Within optB88-vdW//rev-vdW-DF2, the reaction Hf(cyclo[C(CH2)CHCHCHCH])(CH3O)(MeCp)(CH3)* → Hf(CH3O)(MeCp)(CH3)* + cyclo[C(CH2)CHCHCHCH]* on Si-terminated HfSi(210) (axes b < c < a) (remark: this method puts whole depositions too far uphill; an adsorbate's ring lies on the surface, and has nearly left its metal) is found to have a reaction energy at infinite separation of the adsorbed species of -0.84 eV.
Within r²SCAN+rVV10, CoCp(CO)2 adsorbed on α-cristobalite SiO2(101) with 4.9 Si-CH3 per nm² (coverage 0.61 per nm², intact) is found to have a surface distortion energy of 0.05 eV, a deformation energy of the adsorbate of 0.00 eV, an interaction energy of the strained adsorbate and surface in the distortion/interaction analysis of -0.54 eV and a ΔE_c,nl on adsorption (nonlocal dispersion term) of -0.36 eV.
Within HSE06 on r²SCAN+rVV10 geometries, (Zn, Ti) co-doped layered hexagonal AlN with 8.33% Zn and 8.33% Ti on the cation sites, layers held flat (in-plane lattice fixed to that of wurtzite (0001) at +3% biaxial strain, one Al40Zn4Ti4N48 special quasirandom structure) (remark: this method missed its lab check) is found to have a calculated band gap (counting any defect levels) of 2.39 eV.
Within DFT-PBEsol, Zn randomly substituted for Al in Al3Sc (space group Pm-3m, No. 221) (16% of Al sites, equivalent to 12.0 per 100 total lattice sites) is found to have a calculated density of 3.59 g/cm3 and a (V − V_perfect)/V_perfect at equal number of lattice sites (uncertainty ≥ 0.5 pp) of -1.4 %.
An In atom (with a share of the trapped electrons; neighbours O at 2.11, 2.12, 2.24 and 2.24 Å; nearest metal Ga at 2.64 Å; 1.62 Å from the defect) at an O vacancy (charge 0; the missing O was bonded to 2 In and 1 Ga; nearest metals In at 1.6 Å, Ga at 1.8 Å, In at 2.7 Å, Ga at 3.0 Å and Ga at 3.3 Å) in amorphous InGaO_x (In/Ga = 1/2) was studied in DFT-r2SCAN (remark: a learned potential made the glass), where its number of s electrons gained within the atom's sphere on introducing the defect equals 0.10.
Within G0W0@ωB97X-D3(BJ)//ωB97X-D3(BJ), gaseous Mg(OH)(acac) (name: (acetylacetonato)(hydroxo)magnesium) (remark: not checked against measurements) is found to have a vertical ionization energy from occupied level 14 (counted from the HOMO, degenerate levels as one) of 16.5 eV, a vertical ionization energy from occupied level 15 (counted from the HOMO, degenerate levels as one) of 16.8 eV, a vertical ionization energy from occupied level 16 (counted from the HOMO, degenerate levels as one) of 18.1 eV, a vertical ionization energy from occupied level 17 (counted from the HOMO, degenerate levels as one) of 19.6 eV, a vertical ionization energy from occupied level 18 (counted from the HOMO, degenerate levels as one) of 22.9 eV and a vertical ionization energy from occupied level 19 (counted from the HOMO, degenerate levels as one) of 24.2 eV.
Within optB86b-vdW on r²SCAN geometries, vacancy-assisted Pd migration in NbSi2 (space group P6_222, No. 180) (substituting for Nb, as a complex with a vacant Nb site) (remark: the same calculation in r2SCAN missed its lab check; an upper bound) is found to have an activation energy of diffusion at a fixed vacancy concentration of 4.39 eV.
the reaction Ru(dmbd)(CO)3(g) + 2 HCHO(g) → Ru(s) + 3 C2H2(g) + 5 CO(g) + 4 H2(g) (dmbd: 2,3-dimethylbutadiene) was studied in rev-vdW-DF2 (remark: this method missed its lab check, putting depositions too far uphill), where its ZPE-uncorrected reaction energy (electronic energies only) equals 11.39 eV, its Gibbs free energy change at 200 °C for gaseous reactants and products each at 1 bar equals 4.12 eV, its Gibbs free energy change at 300 °C for gaseous reactants and products each at 1 bar equals 2.85 eV and its Gibbs free energy change at 400 °C for gaseous reactants and products each at 1 bar equals 1.58 eV.
Within DFT-r2SCAN, vacancy-assisted Hf migration in TiSi2 (space group Cmcm, No. 63) (replacing titanium, paired with a titanium vacancy, axes a < c < b, rich limits from the pure elements or spontaneous vacancy formation, competing compounds not considered) (remark: this method missed its lab check; diffusion in real samples may be far faster) is found to have a Ti-rich activation energy for diffusion via equilibrium vacancies of 8.30 eV and a Si-rich activation energy for diffusion via equilibrium vacancies of 6.88 eV.
gaseous PMe2(OSiMe3) (name: dimethyl(trimethylsiloxy)phosphine) was studied in CCSD(T)//ωB97X-D3(BJ) (remark: not checked against measurements), where its vertical ionisation energy (VIE) equals 8.41 eV and its adiabatic ionisation potential (AIP) equals 7.50 eV.
An I atom (bonded to Hf) of intact adsorbed HfI4 on clean anatase-TiO2(101) slab (surface coverage 0.86 nm⁻²) was studied in PBEsol ΔSCF on r²SCAN+rVV10 geometries (remark: its lab check passed, but had no case like this), where its I 3d5/2 BE (vs. E_vac of the adsorbate-free surface, one-point calibration to experiment) equals 623.82 eV.
Hf(NH)Br3* dissociation into HfBr3* and NH* on the Hf/N-terminated HfN(100) surface was studied in r²SCAN+rVV10//rev-vdW-DF2 (remark: this method puts whole depositions too far uphill), where its reaction energy at infinite separation of the adsorbed species equals 2.19 eV.